Task: estimate the MACE-MPA-0+D3(BJ) (machine-learned potential) result for a 2D sheet of Sb4SeTe5 (space group P2/m, monoclinic) (thickness 1 layer).
Answer: formation energy -0.08 eV/atom